Calculated properties

[SevenNet-l3i5 (machine-learned potential)] rhombohedral RbSbF6 (space group R-3) (remark: doubtful: it relaxed to a cell whose proportions differ from the given one's by over 8%): lowest q = 0 optical phonon frequency ν_opt (minus sign if imaginary) = 50.96 cm^-1
[DFT (PBEsol)] monoclinic RbLiCd3O4 (space group Cm), [010] axis strained uniaxially by +1%: calculated VBM–CBM gap = 0.79 eV
[DFT (PBEsol)] rhombohedral Sc4Au3Al (space group R-3m), 3 GPa: DOS within ~0.2 eV of E_F = 0.721 states/eV per atom
[GAM] hexagonal Cs2Zn2AsSb (space group P-6m2): lowest q = 0 optical phonon frequency ν_opt (minus sign if imaginary) = 33.47 cm^-1